First-principles data

amorphous InGaZnO_x (In/Ga/Zn molar ratio 3/1/2), Zn atom (bonded to 4 O; 2.58 Å from the defect) at interstitial H (charge -1; as a hydroxyl; nearest metals Zn at 2.4 Å, Zn at 2.4 Å, Zn at 2.6 Å, In at 2.6 Å and In at 2.7 Å) by DFT (r2SCAN) (remark: such values missed their lab check; a learned potential made the glass; it may ionize in a larger cell; metals trap two of the electrons, and in HSE06 such forms are almost never as stable as charge +1) => quadrupole coupling C_Q of ⁶⁷Zn 16.8 MHz, field-gradient asymmetry η 0.58
amorphous InGaZnO_x (In/Ga/Zn molar ratio 4/1/1), Zn atom (bonded to 4 O at 1.91 to 2.13 Å), defect-free, quenched sample 4 by r²SCAN with semicore states (remark: such values missed their lab check; a learned potential made the glass) => quadrupole coupling C_Q of ⁶⁷Zn -28.2 MHz
a-InGaZnO<sub>4</sub> (low density, 4.75 g/cc), Zn atom (bonded to 4 O; 3.52 Å from the defect) at an O vacancy holding one H (charge -1; as H on metal; the missing O was bonded to 1 In and 3 Zn; nearest metals Zn at 1.7 Å, In at 2.0 Å, Zn at 2.3 Å, Zn at 3.1 Å and Zn at 3.2 Å) by DFT (r2SCAN) (remark: such values missed their lab check; a learned potential made the glass; it may ionize in a larger cell; metals trap two of the electrons, and in HSE06 such forms are almost never as stable as charge +1) => quadrupole coupling C_Q of ⁶⁷Zn 38.5 MHz, field-gradient asymmetry η 0.40
amorphous In-Ga-Zn oxide (In:Ga:Zn = 1:1:2), Zn atom (bonded to 4 O; 3.47 Å from the defect) at an O vacancy (charge 0; the missing O was bonded to 2 In and 2 Zn; nearest metals Zn at 1.7 Å, In at 1.8 Å, In at 2.5 Å, Zn at 2.6 Å and Zn at 3.5 Å) by LAK on r²SCAN geometries (remark: such values missed their lab check; a learned potential made the glass) => quadrupole coupling C_Q of ⁶⁷Zn 29.1 MHz
amorphous InGaZnO_x (In/Ga/Zn molar ratio 2/1/3), Zn atom (bonded to 4 O at 1.94 to 2.00 Å), defect-free, quenched sample 1 by LAK on r²SCAN geometries (remark: such values missed their lab check; a learned potential made the glass) => quadrupole coupling C_Q of ⁶⁷Zn 21.4 MHz
amorphous InGaZnO_x (In/Ga/Zn molar ratio 1/3/2), Zn atom (bonded to 5 O; 2.50 Å from the defect) at an O vacancy (charge +2; the missing O was bonded to 1 In, 1 Ga and 2 Zn; nearest metals In at 2.4 Å, Zn at 2.5 Å, Zn at 2.8 Å, Ga at 3.0 Å and Ga at 3.3 Å) by HSE06 on r²SCAN geometries (remark: such values missed their lab check; a learned potential made the glass) => quadrupole coupling C_Q of ⁶⁷Zn 23.2 MHz
amorphous oxide of In and Zn in the atomic ratio 1:1, Zn atom (bonded to 4 O; 3.52 Å from the defect) at interstitial H (charge +1; as a hydroxyl; nearest metals In at 2.3 Å, Zn at 2.5 Å, In at 2.6 Å, In at 2.6 Å and In at 2.9 Å) by DFT (r2SCAN) (remark: such values missed their lab check; a learned potential made the glass) => quadrupole coupling C_Q of ⁶⁷Zn 17.6 MHz, field-gradient asymmetry η 0.73
amorphous InGaZnO_x (In/Ga/Zn molar ratio 5/1/3), Zn atom (bonded to 3 O and 1 H; to 4 O without the defect; 1.77 Å from the defect) at an O vacancy holding one H (charge +1; as H on metal; the missing O was bonded to 1 Ga and 2 Zn; nearest metals Ga at 1.9 Å, Zn at 2.0 Å, Zn at 2.3 Å, In at 3.0 Å and Ga at 3.4 Å) by HSE06 on r²SCAN geometries (remark: such values missed their lab check; a learned potential made the glass; the sign means little, as η is near 1) => quadrupole coupling C_Q of ⁶⁷Zn 18.6 MHz